At the SevenNet-l3i5 (machine-learned potential) level, 6H-SiC in No. 186 (+1.8% shear strain between [11-20] and [0001]) shows an E_strain of 1.136 meV atom⁻¹ and a σ_shear of 1.925 GPa.

At the LDA level, MgScGaO4 in No. 160 (+4.5% uniaxial strain along [0001]) shows an E_strain of 12.68 meV atom⁻¹ and a uniaxial stress σ (positive in tension) of 8.451 GPa.

At the GGA-PBE level, Cs2RbI3 in No. 139 (-1.5% uniaxial strain along [001]) shows an E_strain of 0.899 meV atom⁻¹ and a uniaxial stress σ (positive in tension) of -0.325 GPa.

At the PET-MAD-S 1.6 (machine-learned potential) level, KCdSb in No. 129 (-3% biaxial strain in the (001) plane) shows an E_strain of 8.793 meV atom⁻¹ and an avg. in-plane stress (+ = tension) of -1.545 GPa.

According to PET-OMat-S (machine-learned potential), NbTiV2Si4 in No. 47 (+1% biaxial strain in the (010) plane) has an E_strain of 2.595 meV atom⁻¹ and an avg. in-plane stress (+ = tension) of 2.847 GPa.

According to PET-MAD-S 1.6 (machine-learned potential), SnGeSi2O8 in No. 44 (+1.5% uniaxial strain along [010]) has an E_strain of 2.737 meV atom⁻¹ and a uniaxial stress σ (positive in tension) of 6.177 GPa.

According to CHGNet 0.3.0 (machine-learned potential), Mn4ZnO8 in No. 12 (+0.8% biaxial strain in the (001) plane) has an E_strain of 0.950 meV atom⁻¹ and an avg. in-plane stress (+ = tension) of 1.629 GPa.

At the PBE+D3(BJ) level, PSe in No. 164 (+2.25% uniaxial strain along [11-20], other dimensions held) shows an E_strain of 4.084 meV atom⁻¹ and a uniaxial stress σ (positive in tension) of 3.040 GPa.

According to GGA-PBE, a two-dimensional crystal of W2SSe3 (+3% uniaxial strain in its plane, at right angles to a shortest lattice vector, other dimensions held) has an E_strain of 10.04 meV atom⁻¹ and a uniaxial stress as force per unit width (positive for tension) of 3.391 N/m.

At the r²SCAN level, SnC in No. 160 (-1.5% biaxial strain in the (0001) plane) (remark: doubtful: it includes the strain energy of another functional's geometry) shows an E_strain of 0.049 meV atom⁻¹.

According to GFN1-xTB (tight binding), Ga2AlP3 in No. 156 (+2% uniaxial strain along [0001]) has an E_strain of 3.230 meV atom⁻¹ and a uniaxial stress σ (positive in tension) of 2.350 GPa.

According to CHGNet 0.3.0+D3(BJ) (machine-learned potential), a sheet of Bi2SeTe2 (-1% uniaxial strain in its plane, at right angles to a shortest lattice vector) has an E_strain of 0.053 meV atom⁻¹ and a uniaxial stress as force per unit width (positive for tension) of -0.057 N/m.

According to rigid-ion Morse (force field), ZrSnSi2O8 in No. 71 (-3% biaxial strain in the (001) plane) has an E_strain of 46.37 meV atom⁻¹ and an avg. in-plane stress (+ = tension) of -25.57 GPa.

At the PET-OMAD-S (machine-learned potential) level, cubic LaAlO3 in No. 221 (-1.5% uniaxial strain along [111]) shows an E_strain of 3.116 meV atom⁻¹ and a uniaxial stress σ (positive in tension) of -6.157 GPa.

At the GGA-PBEsol level, Cu2GaAlO4 in No. 164 (+3% biaxial strain in the (0001) plane, other dimensions held) shows an E_strain of 18.24 meV atom⁻¹ and an avg. in-plane stress (+ = tension) of 9.396 GPa.

According to PET-OMat-S (machine-learned potential), SiGe5N8 in No. 6 (+0.75% biaxial strain in the (010) plane) has an E_strain of 1.749 meV atom⁻¹ and an avg. in-plane stress (+ = tension) of 3.006 GPa.

According to GGA-PBEsol, SiGe in No. 187 (-1% uniaxial strain along [11-20]) has an E_strain of 1.069 meV atom⁻¹ and a uniaxial stress σ (positive in tension) of -1.562 GPa.

According to SevenNet-0 (machine-learned potential), GeSi4C4Sn in R3m (+1.6% biaxial strain in the (0001) plane, other dimensions held) has an E_strain of 7.399 meV atom⁻¹ and an avg. in-plane stress (+ = tension) of 5.438 GPa.

At the MACE-MPA-0 (machine-learned potential) level, MnFeNi2 in No. 123 (-2% biaxial strain in the (001) plane) shows an E_strain of 7.118 meV atom⁻¹ and an avg. in-plane stress (+ = tension) of -5.121 GPa.

At the r²SCAN level, Li3N in P6/mmm (-0.5% uniaxial strain along [0001]) shows an E_strain of 0.177 meV atom⁻¹ and a uniaxial stress σ (positive in tension) of -0.767 GPa.

According to PET-OMAD-S (machine-learned potential), Si3Ge2Sn in No. 44 (+1.2% biaxial strain in the (001) plane) has an E_strain of 2.041 meV atom⁻¹ and an avg. in-plane stress (+ = tension) of 1.166 GPa.

According to r²SCAN, a two-dimensional crystal of MoW3Se8 (+1% biaxial strain in its plane) has an E_strain of 2.812 meV atom⁻¹ and a mean normal membrane stress (tension positive) of 1.467 N/m.

At the GGA-PBE level, HfGeSi4N8 in No. 82 (-3% biaxial strain in the (001) plane) shows an E_strain of 15.06 meV atom⁻¹ and an avg. in-plane stress (+ = tension) of -7.273 GPa.

According to GGA-PBEsol, AlH3 in Pnnm (-4.5% biaxial strain in the (010) plane, other dimensions held) has an E_strain of 13.32 meV atom⁻¹ and an avg. in-plane stress (+ = tension) of -5.281 GPa.